(0 1 0)-oriented Sr<sub>2</sub>ScBiO<sub>6</sub> surface (space group P2<sub>1</sub>/c), 5.8 Å thick
functional: PBEsol
E<sub>surf</sub>: 1.10 J m⁻²

MgLaPd2Ge2 (space group P-3m1), (10-10) surface, 3.7 Å film
functional: r2SCAN
E<sub>surf</sub>: 1.39 J m⁻²

(0 1 0)-oriented HfZr<sub>2</sub>Rh<sub>2</sub>NiAl<sub>3</sub> surface (space group Amm2), 18.2 Å thick
functional: HSE06
remark: doubtful: it includes the strain energy of another functional's geometry
E<sub>surf</sub>: 2.18 J m⁻²

(11-20)-oriented ordered Hf<sub>2</sub>In<sub>0.5</sub>Ga<sub>0.5</sub>N surface (space group P-6m2), 6.4 Å thick
functional: HSE06
remark: doubtful: it includes the strain energy of another functional's geometry
E<sub>surf</sub>: 1.89 J m⁻²

(1 0 0)-oriented BaCuBSe<sub>3</sub> surface (space group C2/m), 5.1 Å thick
functional: HSE12s+SOC
remark: doubtful: it includes the strain energy of another functional's geometry
E<sub>surf</sub>: 0.28 J m⁻²

(11-20)-oriented TiTa<sub>2</sub>WN<sub>4</sub> surface (space group P3m1), 4.3 Å thick
functional: PET-OMat-S (machine-learned potential)
E<sub>surf</sub>: 2.46 J m⁻²

(0 1 0)-oriented Ca<sub>3</sub>Pt<sub>2</sub>Au surface (space group Cmmm), 14.7 Å thick
functional: optPBE-vdW
remark: doubtful: it includes the strain energy of another functional's geometry
E<sub>surf</sub>: 0.88 J m⁻²

Co3Ag2Al (space group C2/m), (100) surface, 8.1 Å film
functional: SevenNet-0 (machine-learned potential)
E<sub>surf</sub>: 1.58 J m⁻²

AgTaO3 (space group P4/mbm), (100) surface, 8.3 Å film
functional: r2SCAN
E<sub>surf</sub>: 1.20 J m⁻²

(0 1 0)-oriented MgPb<sub>3</sub>S<sub>3</sub>Se surface (space group Cm), 8.2 Å thick
functional: PBEsol
E<sub>surf</sub>: 0.40 J m⁻²

(0 1 0)-oriented Sc<sub>2</sub>GaTe surface (space group Cmcm), 11.0 Å thick
functional: r2SCAN
E<sub>surf</sub>: 0.18 J m⁻²

Ta2NbAsP2 (space group Amm2), (110) surface, 9.5 Å film
functional: vdW-DF2
remark: doubtful: it includes the strain energy of another functional's geometry
E<sub>surf</sub>: 2.04 J m⁻²

(1 0 1)-oriented Ti<sub>4</sub>CrGe<sub>3</sub> surface (space group I4/mcm), 11.0 Å thick
functional: PBEsol
remark: doubtful
E<sub>surf</sub>: 2.13 J m⁻²

Ta2Ru3Al (space group P4/mmm), (101) surface, 11.8 Å film
functional: r2SCAN
E<sub>surf</sub>: 3.02 J m⁻²

(11-20)-oriented Ag<sub>2</sub>Cu<sub>7</sub> surface (space group R-3), 6.8 Å thick
functional: PET-OMat-S (machine-learned potential)
E<sub>surf</sub>: 1.27 J m⁻²

(1 0 0)-oriented Ca<sub>2</sub>Ni<sub>2</sub>Ga<sub>3</sub> surface (space group C2/m), 13.4 Å thick
functional: GAM
E<sub>surf</sub>: 0.89 J m⁻²

(1 1 0)-oriented orthorhombic PdSi surface, 4.4 Å thick
functional: PBEsol
E<sub>surf</sub>: 1.63 J m⁻²

(1 0 0)-oriented SrTaIr surface (space group P4/nmm), 9.0 Å thick
functional: vdW-DF2
remark: doubtful: it includes the strain energy of another functional's geometry
E<sub>surf</sub>: 1.30 J m⁻²

(0 0 1)-oriented MgEr<sub>2</sub> surface (space group I4/mmm), 6.6 Å thick
functional: PBEsol
remark: doubtful
E<sub>surf</sub>: 0.45 J m⁻²

(1 1 0)-oriented LiBi surface (space group P4/mmm), 7.1 Å thick
functional: optB86b-vdW
remark: doubtful: it includes the strain energy of another functional's geometry
E<sub>surf</sub>: 0.53 J m⁻²

BaPtGa3 (space group I4mm), (100) surface, 8.9 Å film
functional: r2SCAN
E<sub>surf</sub>: 0.84 J m⁻²

(1 1 0)-oriented BaZnP surface (space group C2/m), 11.7 Å thick
functional: PBEsol
E<sub>surf</sub>: 0.79 J m⁻²

(10-10)-oriented TaNi<sub>3</sub> surface (space group P6<sub>3</sub>/mmc), 8.8 Å thick
functional: r2SCAN
remark: doubtful: the cell's symmetry or starting geometry may have kept it from a lower structure
E<sub>surf</sub>: 2.56 J m⁻²

(10-10)-oriented Y<sub>3</sub>PtAl<sub>3</sub>Si<sub>2</sub> surface (space group P-62m), 11.8 Å thick
functional: MS-B86bl
remark: doubtful: it includes the strain energy of another functional's geometry
E<sub>surf</sub>: 1.10 J m⁻²